DFT results

Calculations on the reaction 1/2 Cl2(g) → Cl(surface) on Cl-adsorbed Cu(100) (θ = 7.9 Cl/nm², initially adsorbate-free surface) (1.01 nm² supercell) with rev-vdW-DF2//r2SCAN+rVV10 (remark: r2SCAN+rVV10 missed its lab check) yield a mean reaction energy (from zero up to this coverage) of -2.04 eV and a mean reaction energy (from 3.9 per nm² up to this coverage) of -1.98 eV. Calculations on Rh(C2H5)F adsorbed on Al/Rh-terminated RhAl(110) with rev-vdW-DF2 yield a Rh-H bond length within the adsorbate of 2.01 Å and a Rh-F bond length within the adsorbate of 2.32 Å. With r2SCAN+rVV10, we obtain for a structurally rearranged OH-functionalized amorphous InGaZnO4 surface following OH-to-Br ligand exchange at 5.2 nm⁻² (1.16 nm² supercell) (remark: a rebuilt layer, which a real surface needn't reach; one patch of a glass that a learned potential made) a number of broken back bonds in the cell of 6. With r2SCAN, we obtain for interstitial arsenic in monoclinic Al7BN8 (Cm) (alloy with ordered site occupancies) a distance from the As atom to its nearest neighbour, B (charge -3) of 1.93 Å.